Calculated properties

SrTcB4 in Pbam; a learned potential, Reuss's bound at 300 K, on a structure that the potential relaxed and DFT didn't; Reuss bulk modulus at 300 K from a machine-learning interatomic potential: 174.4 GPa